Computed values

We ran HSE06 + SOC on B in a void on the film side of the a-Ti0.50Si0.50/Si interface (wide sample 8, site 1, coordinated by 2 Ti and 4 Si) and found that its segregation energy with respect to a bulk site is -0.664 eV and its change in electron barrier height (ΔΦB,n) is 0.0123 eV.
When a Σ17(530) copper grain boundary with sulfur replacing the host atom at the compact site is calculated with LDA (CP2K, on a learned potential's structure), the grain boundary specific resistivity is 0.4906 fΩ m².